Simulation summary

Cu$_{3}$Mo$_{2}$O$_{9}$ in P$\bar{1}$; DFT-r2SCAN; distance between the nearest molybdenum and oxygen atoms 1.74 Å; distance between the nearest copper and oxygen atoms 1.90 Å
Cu$_{2}$SiSe$_{3}$(1 0 0) surface in Cmc2$_{1}$, CuSe termination above SiSe, from the bulk band edges; DFT-HSE06; ionisation energy 5.36 eV
BiIn$_{2}$GaS$_{6}$ in P2$_{1}$/m, Mg at the Ga position (Mg$_{\mathrm{Ga}}$); DD-RSH-CAM; (+/-) transition level above the valence band 0.71 eV; (+/-) transition level below the conduction band 2.28 eV
Fe$_{5}$Si$_{3}$ in P6$_{3}$/mcm, copper dissolved at low concentration; DFT-r2SCAN (remark: it replaces Fe); solution energy E$_{sol}$ at solute saturation 0.14 eV; ΔV on adding the solute 0.4 Å³ per solute atom
Ga8BiAs7 in F-43m, (110) surface, ending in Ga over Ga2As4, from the bulk band edges; DFT-HSE06; electron affinity (EA) 4.38 eV
CuSi$_{2}$P$_{3}$(0 1 0) surface in Imm2, SiP termination above CuP; DFT-r2SCAN; half the trace of the surface stress tensor (tensile positive) 2.9 N/m
ordered Ba$_{0.5}$Sr$_{0.5}$ZnOSe in P3m1, La at the Ba position (La$_{\mathrm{Ba}}$); r2SCAN with HSE06 band edges; (+/0) donor level above the valence band 3.11 eV; donor ionization energy (+/0) 0.03 eV
YV0.25Al0.75O3 in Pnma, random alloy; r2SCAN+U; volume 10.5 Å^3/atom
ZnGeAs$_{1.25}$P$_{0.75}$ in I$\bar{4}$2d, statistically disordered mixed crystal; DFT-r2SCAN; mean nearest-neighbour Zn–As distance 2.44 Å; mean nearest-neighbour Zn–P distance 2.37 Å; mean nearest-neighbour Ge–As distance 2.43 Å; mean nearest-neighbour Ge–P distance 2.35 Å
NiTi$_{2}$O$_{5}$(0 0 1) surface in Cmcm, a half-occupied layer of NiO termination above O; r2SCAN+U; empty surface state depth below E$_{C}$ 0.10 eV; half the trace of the surface stress tensor (tensile positive) 0.4 N/m
HgBeSe$_{2}$ in Pna2$_{1}$, La at the Hg position (La$_{\mathrm{Hg}}$); DFT-HSE06; (+/0) donor level above the valence band 1.91 eV; donor ionization energy (+/0) 0.01 eV
Au$_{2}$PdIn(1 1 1) surface in P4/mmm, Au$_{2}$PdIn termination above Au$_{2}$PdIn; DFT-r2SCAN; half the trace of the surface stress tensor (tensile positive) 3.2 N/m
NaCl-type SrSe, interstitial Se (Se$_{\mathrm{i}}$); r2SCAN+rVV10 with HSE06 band edges; number of singly occupied orbitals in the +2 charge state 0.00; number of singly occupied orbitals in the +1 charge state 1; number of singly occupied orbitals in the 0 charge state 0.00; number of singly occupied orbitals in the -2 charge state 0.00
ScZrMoO$_{6}$(1 1 0) surface in P4$_{2}$nm, O termination above 2 O; r2SCAN+U; surface relaxation Δz of the outer O atoms (relative to the slab center, outward positive) -0.18 Å
Sr$_{5}$Nb$_{4}$O$_{15}$ in P$\bar{3}$c1, neutral missing O atom (v$_{\mathrm{O}}$), site 12g at 0.1 0.33 0.44, O-rich; DFT-r2SCAN; energy of formation 5.96 eV
Sn$_{0.762}$W$_{0.238}$S$_{2}$ in P$\bar{3}$m1, statistically disordered mixed crystal; r2SCAN+rVV10; mean nearest-neighbour Sn–S distance 2.58 Å; mean nearest-neighbour W–S distance 2.45 Å
Co(BF4)F in C2/c, (001) surface, ending in half a plane of Co over F, from the bulk band edges; DFT-HSE06; ionisation energy 8.55 eV
NaCl-type DySe(1 0 0) surface, DySe termination above DySe; DFT-r2SCAN; electron work function 2.72 eV
bulk 2H-MoS$_{2}$, migration of the N interstitial, singly negative; RPA+ on HSE06's orbitals (remark: The program warned of gap_may_close; this method missed its lab check); migration energy barrier E$_{m}$ within the (0 0 1) plane 2.56 eV
V$_{2}$B$_{3}$ in Cmcm, dilute O at the B position (O$_{\mathrm{B}}$); DFT-r2SCAN; solution energy E$_{sol}$ at solute saturation 3.65 eV; ΔV on adding the solute 2.7 Å³ per solute atom
Ni$_{2}$Sc$_{2}$O$_{7}$ in Fd$\bar{3}$m, interstitial Sc (Sc$_{\mathrm{i}}$); r2SCAN with HSE06 band edges; number of singly occupied orbitals in the +3 charge state 0.00; number of singly occupied orbitals in the +2 charge state 1
Pr$_{2}$Ni$_{2}$Sn(0 0 1) surface in Immm, Pr termination above Ni$_{2}$Sn; DFT-r2SCAN; surface energy 1.02 J m⁻²
CoPSe in Pbca, F at the Se position (F$_{\mathrm{Se}}$), in the growth that favours it most; r2SCAN with HSE06 band edges (remark: further charges may be stable); formation energy ΔE$_{f}$ with the Fermi level at the center of the bandgap 2.14 eV
kesterite Cu2ZnSnSe4 in I-4; DFT-r2SCAN; computed band gap 0.07 eV; vs observed: band gap = 1.0 eV (tetragonal)